First-principles data

* Mo6IrPt (space group Pm-3), Au substituting for Ir, 1 in 4: PET-OMat-S (machine-learned potential) ΔE_sub 1.07 eV
* Pd₂Ti₃(110) surface (space group P4/mmm), t_film = 6.0 Å: r2SCAN meta-GGA net magnetization 0.53 Bohr magnetons per atom
* CsScCdCl6 (space group P312), (11-20) surface, 13.3 Å film: DFT-LDA ionization energy 7.33 eV
* In₂BiSb₃Te₉ (space group Cm): rVV10 cell volume per atom 34.0 Å³/atom
* BaZn2Al (space group R-3m): r2SCAN meta-GGA ΔH_f -0.23 eV per atom
* In₅Hf₄Mg(101) surface (space group P4/mmm), t_film = 9.2 Å: DFT (PBEsol) density of states within about 0.2 eV of the Fermi energy 0.727 states/eV per atom
* PdPtSi₂(010) surface (space group P2₁/m), t_film = 5.3 Å: r²SCAN+rVV10 (remark: doubtful: it includes the strain energy of another functional's geometry) E_surf 1.76 J m⁻²
* CsMg2Cd2As3 (space group Pmmm), neutral Cd-on-As antisite (8-fold site), 32-atom cell: DFT (PBEsol) computed HOMO-LUMO gap 0.000 eV
* Hg₃Te₂Cl₂ (space group I2₁3), point defect I_Te, 1 out of 8: r2SCAN meta-GGA lattice parameter a 9.486 Å, avg. dopant–NN distance (3 neighbors) 2.900 Å, change in average atomic volume -0.090 %
* Ta2WMo5 (space group Fmmm): HSE06 hybrid DFT cell volume per atom 16.0 Å³/atom
* Al2SSe2 (space group I41md), neutral Al vacancy, 30-atom cell: mTASK computed max. energy gap near E_F 2.474 eV, computed HOMO-LUMO gap 0.000 eV
* BaSi₂(101̄1) surface (space group P6/mmm), t_film = 11.6 Å: DFT-LDA (remark: doubtful: it includes the strain energy of another functional's geometry) E_surf 0.59 J m⁻²
* CuNb₂(101) surface (space group I4/mcm), t_film = 7.6 Å: r²SCAN+SOC density of states within about 0.2 eV of the Fermi energy 1.199 states/eV per atom
* Zn₂CaP₂ (space group P3̄m1): DFT (PBEsol) computed max. energy gap near E_F 0.721 eV, computed HOMO-LUMO gap 0.721 eV
* BaAu3Si (space group I4mm), Pt substituting for Au (9-fold site), 1 in 15: r²SCAN+SOC density of states within about 0.4 eV of the Fermi energy 0.398 states/eV per atom
* CrSb₃S₈ (space group R3̄m): rVV10 cell volume per atom 23.0 Å³/atom